According to DFT (LDA), a Ta-for-Nb substitution in hexagonal NbWTe4 (P-6m2) (dopant: Ta, 11.1%) (remark: doubtful: the cells may differ in a second way, such as a distortion that only some of them made, so their differences needn't come from the stated change) has a density of electronic states g(E) within roughly 0.4 eV on either side of the Fermi level of 0.427 states/eV per atom.